outward migration of atomic nitrogen at the aluminum-terminated (110) surface of Al$_{3}$Ta, weakest-bound of 3 N adatoms per supercell (4.3 atoms/nm²), from its preferred site 2.15 to 5 Å below the surface to its preferred subsurface site in the top 2.15 Å, others still adsorbed; RPBE + harmonic transition-state theory on rescaled rev-vdW-DF2 geometries and vibrations (remark: not checked against measurements); rate constant at 200 °C expressed as log₁₀(k/s⁻¹): 6.9; rate constant at 300 °C expressed as log₁₀(k/s⁻¹): 7.9; rate constant at 400 °C expressed as log₁₀(k/s⁻¹): 8.7
outward hopping of atomic S at the Ru(10-11) facet, 1.5 S atoms/nm² coverage, out of the favoured site 2.15 to 4.3 Å below the surface into the favoured surface site; BEEF-vdW + harmonic transition-state theory on rescaled rev-vdW-DF2 geometries and vibrations (remark: not checked against measurements; a host atom moved far off its site; the saddle leads to a state with a displaced host atom); rate constant at 200 °C expressed as log₁₀(k/s⁻¹): 9.8; rate constant at 300 °C expressed as log₁₀(k/s⁻¹): 10.4; rate constant at 400 °C expressed as log₁₀(k/s⁻¹): 10.8
C migration toward the interior of TiSi at its Si/Ti-terminated (210) facet, axes b < c < a, 1.0 C atoms/nm², from its most stable site on the surface to that up to 2.15 Å deep; rev-vdW-DF2 + harmonic transition-state theory (remark: not checked against measurements); rate constant at 200 °C expressed as log₁₀(k/s⁻¹): 6.5; rate constant at 300 °C expressed as log₁₀(k/s⁻¹): 7.6; rate constant at 400 °C expressed as log₁₀(k/s⁻¹): 8.4